First-principles data

Task: estimate the r2SCAN with HSE06 band edges result for the CoSi/AlGaN2(0001) interface (remark: this method failed its lab check).
Answer: electron injection barrier 0.74 eV and hole injection barrier 3.45 eV

Q: What does r2SCAN with HSE06 band edges give for VSi2 on H-terminated diamond(110) (remark: this method failed its lab check)?
A: The electron injection barrier is 4.98 eV and the hole injection barrier is 0.32 eV.